orthorhombic KCr3TaO9 (space group Pmn2_1, #31) by DFT-r2SCAN -> net magnetic moment 0.43 μB per atom
tetragonal CoRuTa4 (space group P4/mmm, #123) by DFT-r2SCAN -> net magnetic moment 0.20 μB per atom
hexagonal EuCo2NiSn2 (space group P-62m, #189) by PBE+U -> net magnetic moment 1.08 μB per atom
tetragonal CoPtAl2 (space group P4/mmm, #123) by DFT-PBE -> net magnetic moment 0.19 μB per atom
manganese aluminum boride MAB phase, -2.4% [100] uniaxial strain, lateral dimensions fixed by DFT-PBE -> net magnetic moment 0.16 μB per atom
FePtNi6 (space group Fm-3m), -4.5% uniaxial strain along [111], other dimensions held by DFT-PBEsol -> net magnetic moment 0.86 μB per atom
cubic Cs3CeF6 (space group Fm-3m, #225) by HSEsol -> net magnetic moment 0.10 μB per atom
rhombohedral Fe3SO6 (space group R3, #146), at p = 15 GPa by HSEsol -> net magnetic moment 0.40 μB per atom
orthorhombic FeAg3 (space group Pmm2, #25) by DFT-PBEsol -> net magnetic moment 0.74 μB per atom
bcc iron (space group Im-3m, #229) by DFT-PBE -> net magnetic moment 2.10 μB per atom [measured: saturation moment per atom = 2.2 μB (bulk)]
orthorhombic MnFePtNi (space group Pmmm, #47), -1.5% strain applied along the [100] axis by DFT (LDA) -> net magnetic moment 1.72 μB per atom
tetragonal MnFe2Al (space group I4/mmm, #139), biaxial ε_∥ = -1%, (100) plane by DFT-HSE06 -> net magnetic moment 0.00 μB per atom [measured: unstrained MnFe2Al (L21): saturation moment per atom = 0.395 μB (spontaneous magnetisation at 4.2 or 5 K)]